Simulation summary

DFT (LDA) run on CdMg2O4Zn (P3m1, No. 156), P3m1 configuration, 10% heteroatomic pairs (remark: doubtful: it includes the strain energy of another functional's geometry) finished: total energy minus that of the P3m1 configuration in which 40% of pairs are unlike = 4.207 meV per atom